Q: What does DFT (LDA) give for In1 N4 Sc1 Y2 (R3m)?
A: The heat of formation is -1.6 eV atom⁻¹.

Task: estimate the rev-vdW-DF2 result for Mo2 W1 (Fmmm) ((100) plane strained biaxially by +2%).
Answer: mean atomic volume 16 Å^3/atom

Q: What does DFT-PBE give for Hg2ZnTe3 (C2) (-0.5% uniaxial strain along [100]) (remark: without LO-TO splitting)?
A: The maximum zone-center phonon frequency (no LO-TO splitting) is 184 1/cm.

Task: estimate the DFT-PBEsol result for Cu2 F3 (R3̄c).
Answer: mean atomic volume 11 Å^3/atom

Task: estimate the DFT-PBE result for C2 N2 Ti3 V1 (R3̄m).
Answer: density of electronic states g(E) within roughly 0.2 eV on either side of the Fermi level 0.416 states/eV per atom

Q: What does PET-MAD-S 1.6 (machine-learned potential) give for Ac4 Ge2 Hg1 Li1 (R3̄m) ([0001] axis strained uniaxially by +2%)?
A: The strain energy is 1.804 meV per atom and the σ (uniaxial, tension positive) is 0.838 GPa.

Q: What does DFT-PBE give for Hg7 Mo1 (Fm3̄m) (remark: doubtful)?
A: The density of electronic states g(E) within roughly 0.2 eV on either side of the Fermi level is 0.259 states/eV per atom.

Q: What does DFT-PBEsol give for Li2 Nb1 O6 Ta1 (R3̄) ((0001) plane strained biaxially by -3%)?
A: The mean atomic volume is 10 Å^3/atom.

Task: estimate the DFT (LDA) result for a two-dimensional (2D) nanosheet of Mo1 Se4 W1 (in-plane ε_xx = ε_yy = +2%).
Answer: ionization potential 5.4 eV

Q: What does PW91 give for a two-dimensional (2D) nanosheet of cadmium fluoride (in-plane ε_xx = ε_yy = +2%)?
A: The computed minimum vertical band gap is 3.884 eV.

Q: What does DFT-PBEsol give for Ge1 In2 O7 Si1 (Cm) ((001) plane strained biaxially by -0.75%)?
A: The distance from In to its farthest first-shell neighbor is 2.246 Å and the lattice strain Δd/d_0 of the (001) planes is 0.774 %.

Task: estimate the SevenNet-0 (machine-learned potential) result for Ru1 Si1 Ta1 (Ima2) ((001) plane strained biaxially by +1%).
Answer: strain energy 1.881 meV per atom and mean in-plane stress (negative in compression) 2.013 GPa

Q: What does DFT-PBE give for Bi1 Nb1 O6 Sr2 (Pmm2)?
A: The heat of formation is -2.4 eV atom⁻¹.

Task: estimate the GW (G₀W₀@LDA) result for YScAlN3 (P3m1) (on the lattice of YScGaN3).
Answer: computed minimum vertical band gap 2.568 eV

Task: estimate the PBE+D3(BJ) result for aluminum chloride (C2/m) ([010] axis strained uniaxially by +1%).
Answer: strain energy 0.418 meV per atom and σ (uniaxial, tension positive) 0.656 GPa

Q: What does DFT (LDA) give for AlBNAs (P3m1) (on the lattice of AlBNP) (remark: doubtful)?
A: The ⟨v_F⟩ is 10.30 10⁵ m/s.